We ran r2SCAN+rVV10 on the reaction O-H* + RuO4 → O-RuO3(OH)* at a full inhibitor layer of 2,2,6,6-tetramethyl-3,5-heptanedione (enol) (bound by Hthd + OH* → C11H19O2* + H2O; 1.4 per nm²) on amorphous SiO2 with 4.1 OH/nm² (1.45 nm² supercell) (remark: one patch of a glass that a learned potential made; the reference layer relaxed to a lower form; the slab has a lower form) and found that its shorter active H-O distance in the transition state is 1.10 Å, its reacting H-O distance at the transition state (longer of two) is 1.37 Å and its d(Ru–O) of the reacting pair at the TS is 2.24 Å.